When CoTi2Ta3O12 in Cmm2 is calculated with r2SCAN, the largest local moment is 2.52 μ_B, the net magnetization is 0.00 T and the ferromagnetic stabilization energy relative to the lowest competing magnetic order is -2.9 meV per magnetic atom.
When CsHf3Te3 in P63/m is calculated with r2SCAN+rVV10, the largest local moment is 0.93 μ_B, the net magnetization is 0.00 T, the magnitude of the spin polarisation of the Fermi-level density of states is 0.00 % and the ferromagnetic stabilization energy relative to the lowest competing magnetic order is -6 meV per magnetic atom.
We ran r2SCAN+rVV10 on KTi9Sn2Bi3 in C2/m and found that its largest local moment is 0.94 μ_B, its net magnetization is 0.00 T and its magnitude of the spin polarisation of the Fermi-level density of states is 0.00 %.
When InTiMo2O6 in Amm2 is calculated with r2SCAN0, the largest local moment is 0.20 μ_B and the net magnetization is 0.08 T.